Calculated properties

Compound  Space group  Functional  Magnetization [T]  Spin polarization at the Fermi level [%]
tetragonal Ba2Mg4Zn3Ga  P-4m2  DFT-r2SCAN  0.029  3